Task: estimate the r²SCAN+rVV10 result for Fr3KPo2 (space group P-4m2).
Answer: conduction-band density-of-states effective mass 0.26 m0, conduction band effective density of states Nc at 300 K 3.3e+18 cm⁻³, ΔE to next CB 1.15 eV, mh* 1.9 m0, mh* (DOS) 1.9 m0 and Nv at 300 K 6.6e+19 cm⁻³

Q: What does r²SCAN+rVV10 give for Sr3Sc2Bi4 (space group C2/m)?
A: The energy above the hull (EAH) is 75 meV atom⁻¹, the cohesive energy (E_coh) is 3.65 eV atom⁻¹, the D_calc is 6.25 g/cm^3 and the energy of formation including the spin-orbit interaction is -0.911 eV atom⁻¹.

Q: What does DFT (r2SCAN) give for Cr4GaGeN2 (space group P-6m2)?
A: The max. atomic-sphere spin moment ms is 2.37 μB and the energy change from the most favourable altermagnetic order to the most favourable competing order is -87 meV per magnetic atom.

Q: What does DFT (r2SCAN) give for YCuSnS3 (space group P21/m)?
A: The hole effective mass at 7° from the c* axis is 0.68 m0, the m* of holes at 7° from the a-axis is 0.96 m0 and the effective mass of holes in the b direction is 2.8 m0.

Task: estimate the DFT (r2SCAN) result for FeCoZn2 (space group P4mm).
Answer: normalized volume derivative of the magnetic moment, (V/M)(dM/dV) 0.45 and B 132 GPa

Q: What does DFT (r2SCAN) give for Sr8RuIr3O16 (space group I-4)?
A: The shortest Ru–O distance is 1.94 angstrom, the shortest Ir–O distance is 1.98 angstrom and the shortest Sr–O distance is 2.44 angstrom.

Task: estimate the r²SCAN + SOC result for CdIn2Se2S2 (space group C2).
Answer: valence-band spin-orbit splitting ΔSO 0.23 eV, valence-band spin splitting Δv 0.00 meV, linear-in-k valence-band spin-splitting parameter 0.11 eV Å, spin splitting of the conduction band 0.00 meV and conduction-band spin-splitting coefficient α 0.12 eV Å

Q: What does r²SCAN+rVV10 give for Na2Cu2TiTe4 (space group C2/m)?
A: The total DOS at the Fermi energy calculated with SOC is 0.14 per eV per atom.